[hybrid DFT (HSE06)] Ag2InBS4 (100) in No. 82, 5.5 Å thin film: surface energy γ = 0.40 J/m²
[DFT (r2SCAN)] Pd2AgS3 in No. 164, neutral vacancy on the S sublattice, vs. pure elements, 36 atoms/cell: E_form = 1.56 eV